{"compound": "AlOs", "space_group": "#221", "system": "free-standing (111) nanofilm (thickness 1.82 nm), 21 atomic layers, Al-terminated on both sides, T = 300 K, transport along [1-21]", "method": "r2SCAN", "remark": "not checked against measurements", "ballistic conductance per unit width G/W [G₀/nm]": 18.5, "specific ballistic conductance G_b/A [×10¹⁵ S/m²]": 0.789, "ballistic conductance per area normalized to the bulk value": 0.578, "ratio of electrical conductivity to that of the bulk for a common constant relaxation time": 0.318}
{"compound": "gaseous Fe(C15H19)2 (C15H19 has SMILES CC(C)c1c[c-](C(C)C)c2ccccc12)", "system": "from the crystal, s.g. P21/c, 4 f.u./primitive cell", "method": "r2SCAN on an unrelaxed geometry taken from a crystal", "energy of S = 1 above S = 0 [kJ mol⁻¹]": 91, "energy of S = 2 above S = 0 [kJ mol⁻¹]": 189}
{"compound": "the aqueous equilibrium [Ce(H2O)9]⁴⁺ + C5H7O2⁻ ⇌ [Ce(C5H7O2)(H2O)6]³⁺ + 3 H2O", "system": "ligand, in any protonation state: acetylacetonate", "method": "PBE0-D3(BJ)/SMD//B3LYP-D4 with 12 explicit outer waters", "remark": "the same calculation in ωB97M-V/SMD missed its lab check; the method's mean absolute error on like measurements is 3.3 log units", "log10 K_assoc at T = 25 °C": 18.6}
{"compound": "hexagonal lanthanum oxide", "system": "nearest-neighbor V_La–Hf_La pair, charge +1, spin 1/2, about C1 symmetry, nucleus: O with 4 La at 2.41 to 2.68 Å, 3.61 Å from the atom with the most spin", "method": "PBEsol on HSE06 geometries", "remark": "a lower, rearranged state exists", "a_iso(¹⁷O) [MHz]": -3.06, "electron–nuclear dipolar coupling constant T for ¹⁷O (A∥ = A_iso + 2T) [MHz]": -5.49, "oxygen-17 quadrupole coupling constant (QCC) [MHz]": -1.58, "net spin within the atom's Voronoi cell [electrons]": 0.035}
{"compound": "Ga2O3 in the amorphous phase", "system": "O atom (neighbours Ga at 1.90 Å (which has 3 O), Ga at 1.99 Å (6 O), Ga at 2.01 Å (4 O), Ga at 2.24 Å (5 O); 2.77 Å from the defect) at an O vacancy holding one H (charge 0; as H on metal; the missing O was bonded to 3 Ga; nearest metals Ga at 2.0 Å, Ga at 2.1 Å, Ga at 2.1 Å, Ga at 3.0 Å and Ga at 3.2 Å)", "method": "LAK on r2SCAN geometries", "remark": "a learned potential made the glass; this form is never the stable one in HSE06", "site-projected s spin magnetisation (PAW sphere) [electrons]": 0.006, "p-orbital spin population in the atom's PAW sphere [electrons]": 0.061}
{"compound": "the gas-phase dissociative ionization e⁻ + Hf(NHtBu)(OMe)3 → Hf(OMe)3⁺ + NHtBu + 2 e⁻", "method": "B2GP-PLYP-D3(BJ)//ωB97X-D3(BJ)", "remark": "not checked against measurements", "reaction threshold energy from thermochemistry at 0 K [eV]": 10.28}
{"compound": "single Rh impurity atom in a bond-switched amorphous SiO2 network at ordinary density", "system": "+1 charge state, Fermi level at the middle of the gap, averaged over supercells using the most stable site in each", "method": "PBEsol on r2SCAN geometries", "remark": "not checked against measurements; the glass is a bond-switching model", "solution energy relative to bulk Rh [eV]": 4.76, "solution energy with a gas-phase Rh atom as reference [eV]": -1.91}
{"compound": "non-crystalline Ga-Zn oxide of metal composition Ga:Zn = 1:1", "system": "O atom (bonded to 1 Ga and 3 Zn; 2.84 Å from the defect) at interstitial H (charge -1; as a hydroxyl; nearest metals Zn at 2.4 Å, Zn at 2.5 Å, Ga at 2.6 Å, Ga at 2.7 Å and Zn at 2.7 Å)", "method": "LAK on r2SCAN geometries", "remark": "such values missed their lab check; a learned potential made the glass; metals trap two of the electrons; includes a lasting rearrangement of the glass", "¹⁷O C_Q [MHz]": -2.31}
{"compound": "near-interface Zn_Al in an a-Al2O3/a-InGaZnO4 stack", "system": "1.3 Å deep in the a-Al2O3 layer measured from interface 2, bonded to 4 O", "method": "TASK", "remark": "one site in one model; shallow levels aren't counted", "stable charge state q at E_F = E_V (amorphous InGaZnO4) [e]": 0.00, "stable charge state at the CBM of amorphous InGaZnO4 [e]": -1}
{"compound": "sapphire (alumina)", "system": "nearest-neighbor H_i–Ga_Al pair, total spin moment of 0 μB in the +1 charge state and 1 μB in the 0 charge state, with a metastable structure in the +1 charge state", "method": "HISS", "remark": "one charge is never the lowest (negative U); this method missed its lab check", "ε(+/0) − E_v [eV]": 6.72, "E_c − ε(+/0) [eV]": 2.73}
{"compound": "Ir (iridium)", "space_group": "#225", "system": "cleavage along a (111) plane doped with Se at Ir sites, Se coverage 3.91 atoms nm⁻² or 1 per 4 primitive 1×1 cells, no net cell charge, cleavage through a 2.22 Å interlayer gap", "method": "PBEsol on rescaled r2SCAN geometries", "remark": "not checked against measurements", "relaxed work of separation W_sep (both surfaces combined) [J/m^2]": 3.79}
{"compound": "slab model of the monoclinic HfO2 (-111) surface (P21/c, free-standing, 6 cation layers)", "system": "with 2 H2O taken up on each face, doped with 1 La for Hf and 1 interstitial H per 44 Å² cell, dopants in the middle layers", "method": "r2SCAN on r2SCAN+rVV10 geometries", "remark": "not checked against measurements; sensitive to the arrangement of H", "absolute value of the change in the vacuum potential jump on dopant incorporation [eV]": 0.67}
{"compound": "amorphous In-Ga oxide (In:Ga = 1:5)", "system": "In atom (neighbours O at 2.15, 2.15, 2.18, 2.20, 2.26 and 2.41 Å; nearest metal Ga at 2.98 Å; 4.31 Å from the defect) at an O vacancy holding one H (charge 0; as H on metal; the missing O was bonded to 4 Ga; nearest metals Ga at 1.9 Å, Ga at 2.1 Å, Ga at 2.5 Å, Ga at 2.5 Å and Ga at 2.6 Å)", "method": "r2SCAN", "remark": "not checked against measurements; a learned potential made the glass; it may ionize in a larger cell; this method's Ga and In couplings were 30 to 70% too small in two measured radicals; the isotropic part lacks core polarization; this form is never the stable one in HSE06", "isotropic hyperfine constant A_iso of ¹¹⁵In [MHz]": 199, "principal hyperfine parameter A_ii of ¹¹⁵In (smallest in magnitude) [MHz]": 195, "A_mid(¹¹⁵In) (hyperfine principal value of intermediate magnitude) [MHz]": 196, "largest-magnitude principal value of the ¹¹⁵In hyperfine tensor [MHz]": 206}
{"compound": "bare NiSi(010), in the setting Pnma, whose b is the shortest axis", "system": "Ta atom (bonded to 4 N) of intact adsorbed Ta(NtBu)(NEt2)3, coverage 0.44 per nm²", "method": "PBEsol ΔSCF on r2SCAN+rVV10 geometries", "remark": "not checked against measurements; the thin slab distorts; the surface is metastable, as it has a lower form; less sure for a transition metal in a compound", "core-level Ta 4f7/2 binding-energy shift (relative to Ta bonded to 4 N in gaseous Ta(NtBu)(NEt2)3, after adding the adsorbate-free surface's work function) [eV]": 0.32}
{"compound": "Fe monomer on bare GaAs(110)", "system": "before reaction with the surface", "method": "r2SCAN+rVV10", "remark": "this method missed its lab check", "−E_ads, relative to the free atom (positive for stable adsorption) [eV]": 2.80}
{"compound": "amorphous InGaZnO4", "system": "O atom (bonded to 1 In, 2 Ga and 1 Zn; 3.14 Å from the defect) at an O vacancy with one H 2.3 Å away (charge +1; as H on metal; the missing O was bonded to 1 In, 1 Ga and 2 Zn; the metals nearest to the vacant site are Ga at 2.0 Å, Zn at 2.2 Å, Zn at 2.4 Å, In at 3.0 Å and Ga at 3.1 Å)", "method": "LAK on r2SCAN geometries", "remark": "such values missed their lab check; a learned potential made the glass; the sign means little, as η is near 1", "¹⁷O C_Q [MHz]": -1.89}
{"compound": "rutile germanium dioxide", "system": "nearest-neighbor Al_Ge–Al_Ge pair, charge -1, spin 1/2, about Cs symmetry, nucleus: Al with 6 O at 1.84 to 1.97 Å, part of the defect, 1.97 Å from the atom with the most spin", "method": "HSE06", "remark": "the isotropic part lacks core polarization", "smallest-magnitude principal component of A(²⁷Al) [MHz]": -13.1, "²⁷Al principal hyperfine constant A_ii (middle in magnitude) [MHz]": -15.9, "largest-magnitude principal value of the ²⁷Al hyperfine tensor [MHz]": -16.0}
{"compound": "amorphous ZrSiO4 with one added Co atom", "system": "charge q = 0, average of all cells", "method": "r2SCAN+rVV10 on r2SCAN geometries", "remark": "not checked against measurements; a learned potential made the glass; charge or spin leaves the guest in some cells", "migration barrier over 10 Å from the lowest-energy site [eV]": 1.57}
{"compound": "O vacancy with added NH near the interface of amorphous Al2O3 on amorphous SiO2", "system": "distance from interface 1 into the amorphous Al2O3: 0.6 Å", "method": "TASK", "remark": "one site in one model; the glass itself may hold the carrier; the same calculation in HSE06 missed its lab check", "thermodynamic charge-state transition energy (+1/0) measured from the valence band top of amorphous Al2O3 [eV]": 0.44}
{"compound": "amorphous In-Ga-Zn oxide (In:Ga:Zn = 2:1:2)", "system": "Zn atom (bonded to 4 O; 3.11 Å from the defect) at interstitial H (charge -1; as a hydroxyl; nearest metals Zn at 2.5 Å, In at 2.7 Å, In at 2.8 Å, In at 3.0 Å and Zn at 3.1 Å)", "method": "HSE06 on r2SCAN geometries", "remark": "such values missed their lab check; a learned potential made the glass; metals trap two of the electrons, and in HSE06 such forms are almost never as stable as charge +1; includes a lasting rearrangement of the glass", "nuclear quadrupole coupling constant C_Q of ⁶⁷Zn [MHz]": -27.0}
{"compound": "WC (tungsten carbide)", "space_group": "#187", "system": "Zn diffusing by the vacancy mechanism, C-site substitutional–vacancy pair, vacancy also on the C site", "method": "r2SCAN", "remark": "this method missed its lab check", "Q at fixed vacancy concentration [eV]": 2.69}
{"compound": "zircon-type ZrSiO4", "system": "V_Zr defect, total spin moment of 0 μB in the 0 charge state and 1 μB in the -1 charge state, with a metastable structure in the -1 charge state", "method": "DD-r2SCAN", "remark": "a lower electronic state was found; one charge is never the lowest (negative U); the carrier changes its orbital on the way; such barriers missed their lab check, and real ones can be far lower", "Marcus activation energy for electron capture by the defect in charge state 0 [eV]": 0.24, "E_b,p (classical, CC diagram, q = -1 before capture) [eV]": 0.01, "Marcus barrier height for hole trapping at the defect with charge -1 [eV]": 0.04}
{"compound": "amorphous In-Ga oxide (In:Ga = 1:1)", "system": "Ga atom (neighbours O at 1.82, 1.84 and 1.88 Å; H at 1.56 Å; nearest metal Ga at 2.98 Å; 1.56 Å from the defect) at an O vacancy holding one H (charge -1; as H on metal; the missing O was bonded to 2 In and 1 Ga; nearest metals Ga at 1.9 Å, In at 2.3 Å, In at 2.5 Å, In at 3.6 Å and Ga at 3.7 Å)", "method": "r2SCAN", "remark": "such values missed their lab check; a learned potential made the glass; it may ionize in a larger cell; metals trap two of the electrons, and in HSE06 such forms are almost never as stable as charge +1", "gallium-71 quadrupolar coupling C_Q [MHz]": -21.6, "η_Q": 0.69}
{"compound": "Bi at the coincidence interface of Mo(110) with bcc Ta(110)", "system": "one solute atom per 0.63 nm², matched at 9:8 surface cells, rotated by 19.5°, Ta strained by 1.1% and 1.1%", "method": "r2SCAN", "remark": "not checked against measurements; an idealized interface, with no sites tried inside the Ta; an atom of the conductor has entered the other material", "surface segregation energy of the solute at the Ta fracture surface relative to a substitutional site in bulk Mo (negative = favorable) [eV]": -5.18}
{"compound": "NH2/NH-terminated β-Si3N4(0001) (6.0 NH2/nm², 6.0 NH/nm²)", "system": "etch step (*N)2(*NH)ZrF + HCl(g) → (*N)2ZrClF···*NH2 (HCl adding across the Zr-N back bond (to *NH); Zr in place of the reacting Si atom; the site also has a dative bond to *NH), in-plane cell area of 1.50 nm²", "method": "HSE06-D3(BJ)//r2SCAN+rVV10", "remark": "not checked against measurements", "energy of the product state with respect to the non-interacting reactants [eV]": -1.54}
{"compound": "monoclinic (P21/c) HfO2 with Ba on 6.25% of the cation sites and compensating vacancies on 3.12% of the O sites", "system": "clamped to the polar phase's (001) plane at +2% biaxial strain, in its own lowest orientation, one quasi-random Hf30Ba2O62 cell", "method": "HSE06 on r2SCAN+rVV10 geometries", "remark": "not checked against measurements; the monoclinic phase is strongly distorted", "total energy difference with respect to the Pca2_1 ferroelectric film [meV per formula unit]": -44.5}
{"compound": "bare θ-TaN(0001), Ta-terminated", "system": "etch step XeF2(g) → F (on 3 Ta) + XeF (near the surface, with no covalent bond to it) (XeF2 breaking its Xe-F bond), cell area 0.89 nm²", "method": "r2SCAN+rVV10", "remark": "not checked against measurements; its electronic state is in doubt; the surface is metastable, as it has a lower form", "reaction energy ΔE_r from the isolated reactants to the product [eV]": -4.97}
{"compound": "Σ9(221)[1-10] STGB in CsCl-type RuAl with Mn substituted for Al", "system": "boundary loaded with 1.25 solute atoms per nm²", "method": "r2SCAN + Landauer transport", "remark": "this method missed its lab check on pure metals' clean boundaries; the solute hardly binds there; the solute's site lies off the boundary plane; what a magnetic solute adds depends strongly on the functional; may not be converged", "spin-up specific resistance [fΩ m²]": 1.92, "spin-resolved specific resistance (spin down) [fΩ m²]": 1.92}
{"compound": "Si(100)-(2×1) with the dangling bond of every dimer atom saturated by one Cl", "system": "surface Cl atom (bonded to Hf of the adsorbate; 2.5 Å above the adsorbate-free surface's top heavy atom) beside reacted Hf(MeCp)2Me(OMe) (split into C13H17ClHfO (with Cl from the slab, with no bond to the surface) and CH3 (on Si)), surface coverage 0.42 nm⁻²", "method": "r2SCAN on r2SCAN+rVV10 geometries", "remark": "other products may be lower", "Bader atomic charge q(Cl) in the electronic ground state [e]": -0.68, "net Bader charge of the core-ionized chlorine atom, core-hole charge included [e]": 0.04}
{"compound": "conversion of surface-bound WCl5 and Si(CH3)3 into surface-bound WCl4 and SiCl(CH3)3 on W(110)", "method": "harmonic transition-state theory on optB88-vdW//rev-vdW-DF2", "remark": "the same calculation in rev-vdW-DF2 missed its lab check on barriers; only an estimate, as no saddle converged", "log10 of the forward rate coefficient in s⁻¹ per surface site at 200 °C, for unit coverages of the reactants": -8.4, "log10 of the forward rate coefficient in s⁻¹ per surface site at 300 °C, for unit coverages of the reactants": -4.1, "log10 of the forward rate coefficient in s⁻¹ per surface site at 400 °C, for unit coverages of the reactants": -1.0, "log10 of the reverse rate constant in s⁻¹ at 300 °C, per site at unit coverages": -1.5}
{"compound": "low quartz (silica)", "system": "nearest-neighbor V_Si–P_Si pair, total spin moment of 1 μB in the -2 charge state and 0 μB in the -3 charge state, with a metastable structure in the -2 charge state", "method": "HSE06", "remark": "one charge is never the lowest (negative U); an unsure charge correction; such values missed their lab check", "free-to-bound emission linewidth at 0 K (electron capture in charge state -2) [eV]": 0.62, "emission FWHM at 0 K for hole capture in charge state -3 [eV]": 0.53}
{"compound": "2H-aluminum nitride", "system": "nearest-neighbor Sc_Al–C_N pair, charge 0, spin 1/2, about C3v symmetry, nucleus: C with 3 Al at 1.94 to 1.95 Å and 1 Sc at 2.12 Å, part of the defect and with the most spin", "method": "r2SCAN on HSE06 geometries", "remark": "in a test radical the isotropic part was over 25% off the all-electron value", "¹³C Fermi contact term a [MHz]": 87.4, "axial component b of the carbon-13 hyperfine tensor (A∥ = a + 2b) [MHz]": 62.3}